Simulation summary

- Ti2Ta2C3 (space group C2/m): PET-OMAD-S (machine-learned potential) formation energy per atom -0.86 eV atom⁻¹
- (11$\bar{2}$0) rhombohedral In$_{3}$GaP$_{2}$Sb$_{2}$ surface (space group R3m, No. 160), 4.3 Å film: hybrid DFT (HSE06) (remark: doubtful: it includes the strain energy of another functional's geometry) surface energy per unit area 0.40 J m-2